Formula & Symmetry & System & Theory & Result & expt. \\
\hline
HfWCSi & R3m & - & PET-OMAD-S (machine-learned potential) & c$_{44}$ 6.67 GPa; Poisson's ratio ν$_H$ in the Hill approximation 0.438 & - \\
BiInN$_2$ & P4/mmm, tetragonal & - & PET-MAD-S 1.6 (machine-learned potential) & c$_{44}$ 84.68 GPa; Poisson's ratio ν$_H$ in the Hill approximation 0.266; polycrystalline P-wave velocity 5.153 km s⁻¹; transverse elastic wave velocity in the polycrystal 2.909 km s⁻¹; Debye temperature derived from elastic moduli 393.1 K & - \\
KYHf$_2$O$_6$ & P4/mmm, tetragonal & - & SevenNet-0 (machine-learned potential) & c$_{44}$ 61.53 GPa; Poisson's ratio ν$_H$ in the Hill approximation 0.292; polycrystalline P-wave velocity 6.317 km s⁻¹; transverse elastic wave velocity in the polycrystal 3.424 km s⁻¹; Debye temperature derived from elastic moduli 474.9 K & - \\
CdZn$_3$S$_2$Se$_2$ & P3m1, trigonal & - & Stillinger-Weber (force field) & c$_{44}$ 28.74 GPa; Poisson's ratio ν$_H$ in the Hill approximation 0.312; polycrystalline P-wave velocity 4.858 km s⁻¹; transverse elastic wave velocity in the polycrystal 2.539 km s⁻¹; Debye temperature derived from elastic moduli 300.1 K & - \\
K$_2$CaNI & P4/mmm, tetragonal & - & PBE & c$_{44}$ 16.26 GPa & - \\
RuCoAs & P4/nmm, tetragonal & - & PET-OMat-S (machine-learned potential) & c$_{44}$ 66.07 GPa & - \\
IrCo$_2$NiCu$_4$ & P4/mmm, tetragonal & - & PET-OMat-S (machine-learned potential) & c$_{44}$ 135.2 GPa; Poisson's ratio ν$_H$ in the Hill approximation 0.387 & - \\
NbSiC$_2$ & P$\bar{4}$m2, tetragonal & - & MACE-MPA-0 (machine-learned potential) & c$_{44}$ 36.78 GPa; Poisson's ratio ν$_H$ in the Hill approximation 0.377; polycrystalline P-wave velocity 6.278 km s⁻¹; transverse elastic wave velocity in the polycrystal 2.791 km s⁻¹; Debye temperature derived from elastic moduli 407.6 K & - \\
In$_5$ScN$_6$ & P31m, trigonal & with the lattice vectors of In$_5$AlN$_6$ & GFN1-xTB (tight binding) & c$_{44}$ 20.06 GPa; Poisson's ratio ν$_H$ in the Hill approximation 0.272; polycrystalline P-wave velocity 3.859 km s⁻¹; transverse elastic wave velocity in the polycrystal 2.161 km s⁻¹; Debye temperature derived from elastic moduli 281.4 K & - \\
CdHgZnTe$_3$ & P3m1, trigonal & - & Stillinger-Weber (force field) & c$_{44}$ 15.19 GPa; Poisson's ratio ν$_H$ in the Hill approximation 0.327; polycrystalline P-wave velocity 3.274 km s⁻¹; transverse elastic wave velocity in the polycrystal 1.659 km s⁻¹; Debye temperature derived from elastic moduli 174.6 K & - \\
wurtzite zinc(II) selenide & - & - & MACE-MPA-0+D3(BJ) (machine-learned potential) & c$_{44}$ 22.85 GPa; Poisson's ratio ν$_H$ in the Hill approximation 0.326; polycrystalline P-wave velocity 4.405 km s⁻¹; transverse elastic wave velocity in the polycrystal 2.236 km s⁻¹; Debye temperature derived from elastic moduli 262.7 K & ZnSe (F-43m): Poisson's ratio = 0.29, longitudinal speed of sound = 4.58 km/s, transverse speed of sound = 2.46 km/s, Debye temperature = 273 K \\
Sn$_3$S$_2$Se & P$\bar{3}$m1, trigonal & - & LDA & c$_{44}$ 54.86 GPa; Poisson's ratio ν$_H$ in the Hill approximation 0.279; polycrystalline P-wave velocity 4.333 km s⁻¹; transverse elastic wave velocity in the polycrystal 2.400 km s⁻¹; Debye temperature derived from elastic moduli 274.1 K & - \\
tin(IV) nitride & I$\bar{4}$3d, cubic & - & revPBE+D3(BJ) & c$_{44}$ 31.72 GPa & - \\
Ga$_2$NP & P3m1, trigonal & - & MACE-MPA-0 (machine-learned potential) & c$_{44}$ 41.19 GPa & - \\
CoAgCu$_2$ & R3m, rhombohedral & - & EAM (force field) & c$_{44}$ 28.54 GPa; Poisson's ratio ν$_H$ in the Hill approximation 0.382; polycrystalline P-wave velocity 4.325 km s⁻¹; transverse elastic wave velocity in the polycrystal 1.889 km s⁻¹; Debye temperature derived from elastic moduli 268.1 K & - \\
SrCa$_2$F$_6$ & P$\bar{3}$m1, trigonal & - & PET-MAD-S 1.6 (machine-learned potential) & c$_{44}$ 44.43 GPa & - \\